{"compound": "Ti₂CN", "space_group": "I4₁/amd", "system": "vacancy-mediated manganese diffusion, ordered alloy, substitutional on the Ti site, paired with a Ti vacancy", "method": "RPBE on r²SCAN geometries", "local magnetic moment on Mn in the transition state [μB]": 2.11}
{"compound": "NiAl", "space_group": "Pm-3m", "system": "Mn–O complex, with Mn substituting for Al and O sitting off-center in the Ni vacancy,, CsCl-type, 108-site supercell, r = 3.24 Å (lattice-site spacing 2.48 Å), sharing 1 host neighbour(s), O environment 4 Al, 1 Ni", "method": "r2SCAN meta-GGA", "Mn magnetic moment [μB]": 3.86, "O magnetic moment [μB]": 0.00}
{"compound": "ZrSi₂", "space_group": "Cmcm", "system": "vacancy-mediated manganese diffusion, on Zr's site, paired with a Zr vacancy, axes c < a < b", "method": "optB86b-vdW on r²SCAN geometries", "local magnetic moment on Mn in the transition state [μB]": 2.11}
{"compound": "Hf", "space_group": "P63/mmc", "system": "Mn migration by the interstitial mechanism", "method": "r2SCAN meta-GGA", "m_Mn, lowest-energy state [μB]": 0, "relaxation volume in the lowest-energy state [Å³]": 15.1, "d_min(Mn-Hf) in the lowest-energy configuration [Å]": 2.40}
{"compound": "VN", "space_group": "P-6m2", "system": "vacancy-mediated manganese diffusion, on the V sublattice, in a pair with one V vacancy", "method": "optB86b-vdW on r²SCAN geometries", "m_Mn, lowest-energy state [μB]": 1.82}
{"compound": "Ir", "space_group": "Fm-3m", "system": "manganese as a solute on the (111) face, vicinal (332) face without reconstruction, 12.5 Å terraces separated by close-packed B ledges (triangular microfacets), one Mn solute per 8.1 Å of ledge, incorporated in place of an edge Ir atom", "method": "GGA-PBEsol", "Mn magnetic moment [μB]": 3.5}
{"compound": "Ru", "space_group": "P63/mmc", "system": "Mn-Mn pair (Mn on Ru's site), 96-site supercell, 2.67 Å apart, on lattice sites 2.65 Å apart, sharing 4 host neighbours, antiparallel moments", "method": "r2SCAN meta-GGA", "remark": "the functionals find different magnetic states; this functional magnetizes the host in some of these cells, perhaps spuriously", "Mn magnetic moment [μB]": 3.27}